DFT results

According to GGA-PBEsol, a (100) slab of ordered CdSe₀.₅Te₀.₅ (Pmn2₁) (thickness t = 8.9 Å) has a CBM depth below vacuum of 4.02 eV.
According to RPBE, a (112̄0) slab of α-GeTe (thickness t = 4.2 Å) has a CBM depth below vacuum of 3.94 eV. Experimentally, GeTe (R3m) has an electron affinity of 4.2 eV (2e+20 carriers per cm³, from Al-Al2O3-GeTe junction, tunnelling).
At the LDA level, a sheet of Ge2SeTe (Pmc21) (3 layers) (remark: doubtful: the cells may differ in a second way, such as a distortion that only some of them made, so their differences needn't come from the stated change) shows a CBM depth below vacuum of 3.98 eV.
According to PBE+D3(BJ), a (112̄0) slab of CuPt-ordered Ga₀.₅Al₀.₅As (thickness t = 8.1 Å) has a CBM depth below vacuum of 3.90 eV.
According to GGA-PBEsol, a sheet of Sn3SiS8 has a CBM depth below vacuum of 5.41 eV.
At the LDA level, a (010) slab of SnGe₂Se₃ (Cm) (thickness t = 4.0 Å) shows a CBM depth below vacuum of 4.11 eV.
According to GGA-PBE, the (010) surface of Ge2STe (Cm) (8.1 Å film) has a CBM depth below vacuum of 3.99 eV.
At the r²SCAN level, an isolated sheet of PbBr₂ (Cmce) (N = 2 layers) shows a CBM depth below vacuum of 4.12 eV.
At the r²SCAN level, a (001) slab of α-MgH₂ (P4₂/mnm) (thickness t = 15.0 Å) shows a CBM depth below vacuum of 1.72 eV.
According to GGA-PBEsol, a (100) slab of rutile SnO₂ (P4₂/mnm) (thickness t = 11.9 Å) has a CBM depth below vacuum of 6.63 eV. As measured, SnO2 (P42/mnm) has an electron affinity of 4.9 eV.
At the PBE+D3(BJ) level, an isolated sheet of Sc₂SeTe₂ (R3̄m) (1L) shows a CBM depth below vacuum of 4.97 eV.
According to GGA-PBEsol, an isolated sheet of Bi₃SbTe₆ has a CBM depth below vacuum of 4.39 eV.